Calculated properties

HSE06 predicts that Cu5Al2 (No. 139) (under an applied pressure of 2.5 GPa) has a DOS near EF (about ±0.2 eV) of 0.207 states/eV per atom.
SG4 predicts that LuNi4Ga2Al (No. 166) (-1% (10-10) biaxial strain) has a DOS near EF (about ±0.2 eV) of 0.491 states/eV per atom.
SCAN predicts that NbRuSi (No. 189) has a DOS near EF (about ±0.2 eV) of 0.692 states/eV per atom.
mBEEF gives AuSi4As2 (No. 12) (with the lattice vectors of AuSi4P2) a DOS near EF (about ±0.2 eV) of 0.241 states/eV per atom.
HISS predicts that NbV8Mo (C2/m) has a DOS near EF (about ±0.2 eV) of 0.961 states/eV per atom.
r2SCAN predicts that WAs2 (No. 12) (+0.8% (001) biaxial strain) has a DOS near EF (about ±0.2 eV) of 0.385 states/eV per atom, a strain energy of 1.857 meV per atom and a mean in-plane stress σ∥ (positive = tensile) of 2.154 GPa.
AM05 gives Nb3Cr (Immm) a DOS near EF (about ±0.2 eV) of 1.083 states/eV per atom and an avg. Fermi velocity vF of 4.015 10⁵ m/s.
MS2 gives CaFe2C2 (No. 139) (under an applied pressure of 4 GPa) a DOS near EF (about ±0.2 eV) of 0.517 states/eV per atom.
v2-sregTM predicts that V5RuGe2 (No. 115) (under uniaxial strain of -0.8% in the [100] direction) has a DOS near EF (about ±0.2 eV) of 0.543 states/eV per atom.
HSE12s gives PdCo2PtGe2 (No. 156) a DOS near EF (about ±0.2 eV) of 0.435 states/eV per atom.
BEEF-vdW gives MnCu4S5 (No. 82) (+2% (001) biaxial strain) a DOS near EF (about ±0.2 eV) of 0.513 states/eV per atom, a spin polarization P close to the Fermi level of 31.27 % and a max. atomic spin moment ms of 1.902 μB.
r2SCAN gives CaCd5As4 (No. 164) (with the lattice vectors of CaMg5As4) a DOS near EF (about ±0.2 eV) of 0.072 states/eV per atom.
WC predicts that SiPd2 (No. 139) (under +3.38% shear between [100] and [001]) has a DOS near EF (about ±0.2 eV) of 0.354 states/eV per atom, a strain energy of 3.602 meV per atom and a τ_shear of 2.414 GPa.
PBEsol gives ScV2 (No. 191) a DOS near EF (about ±0.2 eV) of 1.048 states/eV per atom, an avg. Fermi velocity vF of 2.672 10⁵ m/s, a polycrystalline shear modulus in the Voigt-Reuss-Hill approximation of 43.44 GPa, an E_VRH of 116.9 GPa, a C11 of 201.7 GPa and a C12 of 107.9 GPa.
r2SCAN predicts that Rh2Pt3 (No. 166) has a DOS near EF (about ±0.2 eV) of 1.599 states/eV per atom.
r2SCAN+rVV10 predicts that Ti3S2Se2Te2 (P3m1) has a DOS near EF (about ±0.2 eV) of 0.552 states/eV per atom.
rSCAN gives LiGe2 (No. 166) (under uniaxial strain of +3% in the [0001] direction) a DOS near EF (about ±0.2 eV) of 0.336 states/eV per atom and an avg. Fermi velocity vF of 6.943 10⁵ m/s.
TASK predicts that La2Cu2Au3 (No. 12) (with the lattice vectors of La2Pd2Au3) has a DOS near EF (about ±0.2 eV) of 0.552 states/eV per atom.
HSE06 gives Sr4Hg3Ga (No. 25) a DOS near EF (about ±0.2 eV) of 0.666 states/eV per atom, a polycrystalline shear modulus in the Voigt-Reuss-Hill approximation of 12.08 GPa, an E_VRH of 31.57 GPa, a polycrystalline Poisson's ratio ν (Hill average) of 0.306, an aggregate compressional wave velocity VP of 2.617 km s⁻¹ and a polycrystalline transverse sound velocity of 1.382 km s⁻¹.
rev-vdW-DF2 gives Hf2SnS4Te2 (P3m1) a DOS near EF (about ±0.2 eV) of 0.319 states/eV per atom.
AM05 gives HfZrPt2Pd4 (P4/mmm) (+1.6% biaxial strain in the (110) plane) (remark: doubtful: the average over energy may be far from the value at the Fermi level itself, and can even change the other way) a DOS near EF (about ±0.2 eV) of 0.295 states/eV per atom.
PBEsol predicts that V2Fe3Al (P4/mmm) has a DOS near EF (about ±0.2 eV) of 0.851 states/eV per atom, a spin polarization P close to the Fermi level of 51.23 %, a max. atomic spin moment ms of 0.835 μB, a magnetocrystalline anisotropy energy (positive for an easy axis) of -0.003 meV per atom, a MAE per unit volume (positive for easy-axis anisotropy) of -0.037 MJ/m³ and an orbital moment of the most magnetic element of 0.003 μB.
r2SCAN-L predicts that HfNi6As (No. 123) has a DOS near EF (about ±0.2 eV) of 0.494 states/eV per atom.
r2SCAN+SOC predicts that Y2Pd2In (P4/mbm) has a DOS near EF (about ±0.2 eV) of 0.469 states/eV per atom.